First-principles data

r2SCAN+rVV10 run on Mg5Pd3 (No. 140) finished: enthalpy of formation = -0.51 eV/atom
r²SCAN run on YNiPb(10-13) surface (No. 186), no spin finished: specific surface energy = 1.10 J/m^2
r2SCAN, against HSE06's band edges run on CuIn2AsS2 (No. 119), N_{i} defect finished: donor ionization energy ΔED from the conduction band edge = 0.34 eV, distance of the deepest charge transition level from the closer band edge = 0.30 eV
r²SCAN run on TiMo7 (P4/mmm) finished: average energy of a set of vacancies = 3.56 eV
a hydrogen-like model (on r2SCAN's band mass) run on N-Nb2O5, Na_{i} defect (remark: a hydrogen-like estimate) finished: donor ionization energy ΔED from the conduction band edge = 0.00 eV, distance of the deepest charge transition level from the closer band edge = 0.00 eV
r²SCAN run on Nd2Hg7 (No. 164) finished: ρ_calc = 12.75 g cm⁻³, energy above the convex hull of competing phases = 43 meV atom⁻¹, density of states at the Fermi level = 0.29 per eV per atom
PBEsol run on ZrCu4Ag(210) surface (No. 216) finished: specific surface energy = 2.03 J/m^2
r²SCAN run on CeZn2Al2 (No. 139) finished: ρ_calc = 5.64 g cm⁻³, energy above the convex hull of competing phases = -65 meV atom⁻¹, E_coh per atom = 3.29 eV/atom, density of states at the Fermi level = 0.35 per eV per atom
r²SCAN run on YAP (YAlO3), (010)-oriented surface (remark: on (010), nearest to O and Y) finished: r2SCAN dissociative adsorption energy of H2 (adjacent fragments) = -0.48 eV
r²SCAN run on Zr2TaC3 (No. 62) finished: enthalpy of formation = -0.92 eV/atom
r²SCAN run on Eu3Au (No. 62) finished: mean atomic volume = 34.4 Å^3/atom
r2SCAN+rVV10, against HSE06's band edges run on Ag2CdSnTe3S (Cm), interstitial Fe finished: distance of the deepest charge transition level from the closer band edge = 0.27 eV